Calculations on Cl substituting for Si at the Σ5 (310)[001] symmetric tilt grain boundary in fluorite CoSi2 (1 solute atom per 0.89 nm²) with RPBE (remark: not checked against measurements; a lower, rearranged form isn't counted; the host has moments that may be an artifact; the fracture surfaces are metastable) yield a Rice-Wang change in the work of separation per solute atom (negative if embrittling) (solute at its most stable site on either fracture surface) of -2.59 eV.